Formula  Symmetry  System  Theory  Density of states within about 0.2 eV of the Fermi level [states/eV per atom]  Mean Fermi velocity [10⁵ m/s]  Energy relative to the unstrained cell [meV/atom]  Mean in-plane stress, positive in tension [GPa]
niobium digermanide (NbGe₂)  I4/mmm, No. 139  (001)-plane biaxial strain: -0.75%  PBEsol  0.299  7.004  2.171  -2.694